Computed values

Task: estimate the r²SCAN result for ZnIn2SnP4 [I-4].
Answer: B_0 71 GPa